Calculated properties

L21 TiCo$_{2}$Al, (110)-oriented surface, 6.1 Å film by r2SCAN meta-GGA => density of states within about 0.2 eV of the Fermi energy 0.501 states/eV per atom, spin polarization near E$_{F}$ -15.65 %, largest atomic spin magnetic moment 1.185 Bohr magnetons
Hf$_{2}$MnRh (Fm-3m), (110)-oriented surface, 9.0 Å film by DFT (PBEsol) => density of states within about 0.2 eV of the Fermi energy 0.814 states/eV per atom, spin polarization near E$_{F}$ -46.30 %, largest atomic spin magnetic moment 2.378 Bohr magnetons
BaGa$_{4}$ (I4/mmm), (100)-oriented surface, 6.8 Å film by DFT (PBEsol) => density of states within about 0.2 eV of the Fermi energy 0.527 states/eV per atom
Zr5RuFe4 (P4/mmm), (110) surface, 6.7 Å film by DFT (PBEsol) => density of states within about 0.2 eV of the Fermi energy 1.250 states/eV per atom, spin polarization near E$_{F}$ -42.14 %, largest atomic spin magnetic moment 1.365 Bohr magnetons
alpha-ZrSi (Pnma) by r2SCAN+SOC => density of states within about 0.2 eV of the Fermi energy 0.239 states/eV per atom
ThCr2Si2-type RbCo$_{2}$Se$_{2}$ (I4/mmm), (100)-oriented surface, 7.6 Å film by r2SCAN meta-GGA => density of states within about 0.2 eV of the Fermi energy 0.320 states/eV per atom, spin polarization near E$_{F}$ -44.24 %, largest atomic spin magnetic moment 2.164 Bohr magnetons
Zr$_{4}$TaN$_{4}$ (I4/m) by HISS => density of states within about 0.2 eV of the Fermi energy 0.208 states/eV per atom
Ti5Sb3, (101) film, about 7 Å thick, with Nb for the outermost Ti by r2SCAN meta-GGA => density of states within about 0.2 eV of the Fermi energy 0.810 states/eV per atom